| Compound | Space group | System | Theory | Result | measured |
|---|---|---|---|---|---|
| MnClF | Pmn2₁ | - | r2SCAN+U | computed E_g (direct) 4.00 eV | - |
| LuHSe | P-6m2 | - | DFT (r2SCAN) | crystal density 9.07 g/cm3; energy above the convex hull of competing phases -84 meV/atom | - |
| La₂PdTe₃ | P3m1 | - | DFT (PBE) | volume 37 Å³ per atom | - |
| RhSn₄ | Im-3m | - | DFT (r2SCAN) | magnetic moment 0.0 Bohr magnetons per atom | - |
| YbU₂ON₂ | I4/mmm | - | PBEsol, quasi-harmonic to first order | PBEsol coefficient of linear thermal expansion (CLTE) at 300 K, averaged over the three axes 6.9 ×10⁻⁶ K⁻¹; average linear thermal expansion coefficient from 300 to 1000 K calculated with PBEsol 8.0 ×10⁻⁶ K⁻¹; average Grüneisen parameter at 300 K (PBEsol) 1.42; PBEsol temperature derivative of pressure at constant volume at 300 K 3.91 MPa/K | - |
| Ba₂CaBN₃ | P4/mmm | - | DFT (r2SCAN) | crystal density 4.59 g/cm3; energy above the convex hull of competing phases 83 meV/atom; cohesive energy of the solid 4.82 eV/atom | - |
| V₆Ir₆Be₂Ge₅ | P3m1 | no spin | DFT (r2SCAN) | E_form -0.5 eV/atom | - |
| SrAl₂Te₄ | P4/nbm | - | DFT (PBE) | magnetic moment 0.0 Bohr magnetons per atom | - |
| Cs₂Fe₂O₃Se | P-6m2 | - | DFT (r2SCAN) | computed band-gap energy 2.2 eV | - |
| calcium hexafluoroplumbate(IV) (CaPbF₆) | R-3 | - | DFT (PBE) | volume 20 Å³ per atom | - |
| GdMgIn | P-62m | - | DFT (r2SCAN) | modulus of rigidity (G) 41 GPa; modulus of elasticity in tension 99 GPa | - |
| CsRbCl₂ | P4/mmm | - | r2SCAN+rVV10 | volume 32 Å³ per atom | - |
| calcium tetrafluoroberyllate (CaBeF₄) | I4₁/a | - | PBEsol, Reuss's bound at 300 K | PBEsol Reuss bulk modulus K_R at 300 K 81 GPa | - |
| Cs₂HgPb | P6₃/mmc | - | r2SCAN+rVV10 | magnetic moment 0.0 Bohr magnetons per atom | - |
| Ca2Zn2SiN4 | C2/m | - | hybrid DFT (HSE06) | computed band-gap energy 2.0 eV | - |
| USeS | Pnma | - | DFT (r2SCAN) | E_form -1.7 eV/atom | - |
| SrZnBr₄ | I4₁/amd | - | r2SCAN+rVV10 | volume 33 Å³ per atom | - |
| Ni₃VS₄ | C2/m | double counting: fixed, kelvin: 600 | PBEsol+DMFT at 600 K with a fixed double counting, paramagnetic | PM-state E_gap (DMFT) 0.0 eV; DMFT quasiparticle mass enhancement m*/m_b 2.6; DMFT Sommerfeld coefficient C_el/T per formula unit 57.2 mJ/(mol K²); max. long-lived local moment m_z (DMFT, PM phase) 1.8 Bohr magnetons; maximum instantaneous local moment along a single axis (DMFT) 2.39 Bohr magnetons | - |
| rock-salt zirconium mononitride | Fm-3m | - | DFT (PBE) | bulk elastic modulus 251 GPa | bulk modulus = 248 GPa |
| antimony sulfide bromide (SbSBr) | Pnma | - | DFT (r2SCAN) | high-frequency dielectric constant ε_∞ (r2SCAN) 7.34 | - |
| PdReCl₆ | P-1 | - | r2SCAN+rVV10 | largest atomic magnetic moment 1.53 Bohr magnetons; magnetization 0.00 T; min(E_non-FM) − E_FM -42.5 meV per magnetic atom | - |
| YScPdCu | P4/nmm | - | PBEsol, harmonic | minimum PBEsol ω_opt at Γ (< 0 if imaginary) 32 cm-1; ω_max(Γ) (PBEsol, no NAC) 230 cm-1; PBEsol frequency of the softest cell-doubling mode (negative values denote imaginary modes) 37 cm-1; largest imaginary phonon frequency from PBEsol (shown as negative, 0 if none) 0 cm-1; maximum lattice vibrational frequency at the PBEsol level 237 cm-1; average phonon wavenumber in GGA-PBEsol 123 cm-1 | - |
| Ni₅In₃ | Cmcm | - | DFT (r2SCAN) | E_form -0.1 eV/atom | - |
| FeTh₂N₄ | I4/mmm | - | DFT (r2SCAN) | magnetic moment 0.0 Bohr magnetons per atom | - |